r²SCAN+rVV10 gives rutile zinc difluoride an effective hole mass mh* along the direction of smallest mass of 2.55 m_0, a maximum eigenvalue of the hole effective-mass tensor of 3.77 m_0, an abs(Ev↑ − Ev↓) of 0.00 eV and a vertical energy spacing from the valence band edge to the next band below of 0.40 eV.

r²SCAN+U+rVV10 predicts that Mg3NiO4 in Pm-3m has an effective hole mass mh* along the direction of smallest mass of 1.64 m_0, a maximum eigenvalue of the hole effective-mass tensor of 1.64 m_0, an abs(Ev↑ − Ev↓) of 0.00 eV and a vertical energy spacing from the valence band edge to the next band below of 0.00 eV.

r²SCAN+rVV10 gives As2S9 in C2221 an effective hole mass mh* along the direction of smallest mass of 1.88 m_0, a maximum eigenvalue of the hole effective-mass tensor of 5.31 m_0, an abs(Ev↑ − Ev↓) of 0.00 eV and a vertical energy spacing from the valence band edge to the next band below of 0.01 eV.

r²SCAN+rVV10 gives Mg3ZnSe4 in I-42m an effective hole mass mh* along the direction of smallest mass of 1.12 m_0, a maximum eigenvalue of the hole effective-mass tensor of 1.12 m_0, an abs(Ev↑ − Ev↓) of 0.00 eV and a vertical energy spacing from the valence band edge to the next band below of 0.00 eV.